{"formula": "AlCl3 on GaN(0001) terminated by a 3:1 mix of NH2 and NH3 on the top Ga atoms", "case": "0.95 intact molecules per nm²", "xc": "RPBE-D3//r2SCAN+rVV10", "remark": "not checked against measurements; the slab has an unscreened polarization field", "adsorption energy using one-half the total energy of free Al2Cl6 as the zero [eV]": -1.16}
{"formula": "(2×1)-reconstructed Si0.5Ge0.5(100) with each dimer atom capped by a single H", "case": "C atom (in C3H7O2; bonded to 3 H and C) of reacted EtCOOH (turned into C3H7O2 (with H from the slab, on Si)), θ = 0.82 nm⁻²", "xc": "r2SCAN on r2SCAN+rVV10 geometries", "remark": "one random arrangement of the alloy; other products may be lower", "ground-state QTAIM charge of C [e]": -0.02, "QTAIM charge of C in the presence of the core hole, including the hole's charge [e]": -1.12, "adsorbate Bader electron gain in the core-hole state (overstates charge transfer)": 0.09}